First-principles data

GGA-PBEsol gives PbLaAlS4 [P21/m] a volume of 23 Å³/atom.
HSE06 gives HgCd3STe3 [R3m] a volume of 33 Å³/atom.
BEEF-vdW gives HgZn4S2Te3 [R3m] (+1% biaxial strain in the (0001) plane) a volume of 28 Å³/atom.
MACE-MPA-0 (machine-learned potential) gives MoNi2 [P6/mmm] a volume of 12 Å³/atom.